Calculated properties

Crystal	System	Method	Remark	ΔBE(F 1s) vs. F bonded to Si in SiF4(g) [eV]
pristine (001) facet of m-HfO2	F atom (bonded to Si, and to Hf of the surface; F-Si 1.71 Å, F-surface Hf 2.20 Å) of intact adsorbed SiF4, coverage 0.95 per nm²	PBEsol ΔSCF on r²SCAN+rVV10 geometries	not checked against measurements; the surface is metastable, as it has a lower form; at best metastable, as a reacted form is lower; a bond of the surface opens	-1.51